Computed values

## Ta<sub>6</sub>NbSbN<sub>8</sub>O<sub>8</sub> (space group P1, no. 1)
DFT (PBE) results
average volume per atom: 13.8 A^3/atom

## cubic strontium fluoride (space group Fm-3m, no. 225), (111) surface plane, 10.0 Å thick layer
DFT (PBEsol) results
average nearest-neighbor distance ⟨d<sub>NN</sub>⟩: 2.482 angstrom
slab thickness between the outermost nuclei: 8.272 angstrom
shortest nearest-neighbor distance: 2.479 angstrom

## Bi<sub>2</sub>PV<sub>3</sub>C<sub>6</sub>, 2D form
HSEsol results
remark: doubtful
E<sub>vac</sub> − E<sub>CBM</sub>: 5.59 eV

## ordered AlP<sub>0.6</sub>Sb<sub>0.4</sub> (space group Cm, no. 8)
r2SCAN meta-GGA results
volumetric mass density: 3.300 g/cm³
average nearest-neighbor distance ⟨d<sub>NN</sub>⟩: 2.431 angstrom
lattice constant a: 13.44 angstrom
lattice constant b: 4.066 angstrom
cell length c: 9.976 angstrom
β angle of the conventional unit cell: 119.5 degrees

## ordered Ga<sub>0.5</sub>Al<sub>0.5</sub>N (space group P3m1, no. 156), neutral gallium self-interstitial, 36-site supercell
AM05 results
remark: doubtful
net spin magnetisation per cell: 0.000 Bohr magnetons
highest spin magnetic moment among all atomic sites: 0.000 Bohr magnetons

## titanium nitride (TiN) (space group I4/mmm, no. 139)
DFT-LDA results
calculated bandgap energy: 0.00 eV
observed: TiN (rock-salt (B1), Fm-3m): band gap 0 eV (a metal, no gap)

## GaHg (space group P2<sub>1</sub>3, no. 198), (001) surface plane, 5.7 Å thick layer
DFT (PBE) results
surface energy σ: 0.16 J/m^2

## AgAl<sub>3</sub> (space group C2/m, no. 12), (001) surface plane, 9.9 Å thick layer
vdW-DF-cx results
work function φ: 3.99 eV

## MoSi (space group P2<sub>1</sub>3, no. 198)
SCAN results
D(E) averaged from about 0.4 eV below to about 0.4 eV above E<sub>F</sub>: 0.600 states/eV per atom

## ordered ZrSnS<sub>0.5</sub>Se<sub>3.5</sub> (space group Cm, no. 8), 2D form, 2 layers thick
DFT-LDA results
work function φ: 6.10 eV

## Cd3HgTe4 (space group P-43m)
HSE06 hybrid DFT results
remark: doubtful: it includes the strain energy of another functional's geometry
E<sub>mix</sub> (ref. CdTe and HgTe, both F-43m): 3.309 meV/atom

## alpha′-gallium(III) sulfide (space group Cc, no. 9), (010) surface plane, 12.8 Å thick layer
HSE06@PBE results
E<sub>vac</sub> − E<sub>CBM</sub>: 3.86 eV

## magnesium germanium nitride (MgGeN<sub>2</sub>) (space group R-3m, no. 166), carbon-for-nitrogen substitution, substituted fraction x = 1/14
PBE+D3(BJ) results
net spin magnetisation per cell: 1 Bohr magnetons
highest spin magnetic moment among all atomic sites: 0.219 Bohr magnetons

## alpha-PbO2-type germanium dioxide
LAK results
calculated bandgap energy: 3.15 eV
observed: GeO2 (amorphous): optical gap 5.63 eV

## BiAsSb2S2Te4 (space group Cm)
DFT-LDA results
average volume per atom: 28.0 A^3/atom

## ordered Sn<sub>0.5</sub>Ge<sub>0.5</sub>O<sub>2</sub> (space group Pmmm, no. 47)
WC results
average volume per atom: 11.2 A^3/atom

## B<sub>4</sub>N<sub>2</sub>PAs (space group P3m1, no. 156), (11-20) surface plane, 5.9 Å thick layer
r2SCAN meta-GGA results
remark: doubtful: the cells may differ in a second way, such as a distortion that only some of them made, so their differences needn't come from the stated change
calculated bandgap energy: 1.67 eV

## ordered In<sub>0.5</sub>Al<sub>0.5</sub>N (space group I-42d, no. 122), (110) surface plane, 5.0 Å thick layer
DFT (PBE) results
calculated bandgap energy: 0.71 eV
observed: In0.5Al0.5N (alloy, wurtzite, P63mc): optical gap 2.56 eV (film, sputtered on sapphire, degenerate n-type 10^20-10^21 cm-3, Burstein-Moss shifted)

## Co<sub>2</sub>NiSi<sub>6</sub> (space group P-3m1, no. 164)
DFT (PBEsol) results
lattice constant a: 3.773 angstrom
cell length c: 9.191 angstrom
volumetric mass density: 5.056 g/cm³
average nearest-neighbor distance ⟨d<sub>NN</sub>⟩: 2.283 angstrom
shortest nearest-neighbor distance: 2.263 angstrom

## CaZrNP (space group R3m)
DFT (PBE) results
average volume per atom: 17.0 A^3/atom

## ZnIn<sub>2</sub> (space group I4/mcm, no. 140), (101) surface plane, 8.7 Å thick layer
DFT (PBE) results
surface energy σ: 0.44 J/m^2

## AuGaAl (space group P4mm, no. 99), (110) surface plane, 10.8 Å thick layer
DFT (PBEsol) results
D(E) averaged from about 0.2 eV below to about 0.2 eV above E<sub>F</sub>: 0.311 states/eV per atom

## AlNbAs<sub>2</sub>Br<sub>2</sub> (space group Pm, no. 6), 2D form, number of layers: 1
PET-MAD-S 1.6+D3(BJ) (machine-learned potential) results
remark: doubtful: it relaxed to a cell whose proportions differ from the given one's by over 8%
formation energy: -0.49 eV/atom

## MgZn<sub>2</sub>O<sub>3</sub> (space group Cm, no. 8)
DFT-LDA results
mean separation ⟨d⟩ between zinc and its 4 closest neighbors: 1.955 angstrom

## Na<sub>2</sub>CoAlO<sub>4</sub> (space group C2/m, no. 12), neutral missing cobalt atom, 32-site supercell
revPBE results
net spin magnetisation per cell: 3 Bohr magnetons
highest spin magnetic moment among all atomic sites: 0.818 Bohr magnetons

## ordered Hf<sub>0.5</sub>Ti<sub>0.5</sub>N (space group Pmmn, no. 59), (010) surface plane, 8.8 Å thick layer
rev-vdW-DF2 results
D(E) averaged from about 0.2 eV below to about 0.2 eV above E<sub>F</sub>: 0.442 states/eV per atom

## ordered Ta<sub>0.5</sub>Nb<sub>0.5</sub>As<sub>0.5</sub>P<sub>0.5</sub> (space group P3m1, no. 156), (11-20) surface plane, 10.1 Å thick layer
MACE-MPA-0 (machine-learned potential) results
surface energy σ: 1.84 J/m^2

## nickel disilicide (NiSi<sub>2</sub>) (space group Immm, no. 71), (110) biaxial strain, ε<sub>∥</sub> = +2%
DFT (PBEsol) results
lattice constant a: 3.749 angstrom
lattice constant b: 3.887 angstrom
cell length c: 5.497 angstrom

## GeTe, (11-20) film, about 13 Å thick, with Sn for the outermost Ge
r2SCAN meta-GGA results
E<sub>vac</sub> − E<sub>CBM</sub>: 3.89 eV

## ordered In<sub>0.5</sub>Ga<sub>0.5</sub>As (space group P3m1, no. 156), neutral missing gallium atom, 36-site supercell
DFT (PBE) results
average nearest-neighbor outward relaxation at the defect site: -0.190 angstrom
maximum change in position of a host atom: 0.586 angstrom

## Ta2W2Se7Te (space group P1), Cl substituting for Se (site 6 of 7), 1 in 14
DFT-LDA results
remark: doubtful: it includes the strain energy of another functional's geometry
substitution energy E<sub>sub</sub>: -0.83 eV

## SnSi2Ge3 (space group Pmn21), (100) surface, 6.1 Å film, hydrogen-capped
DFT (PBEsol) results
surface energy referenced to the bulk and molecular H<sub>2</sub>: 0.273 J/m^2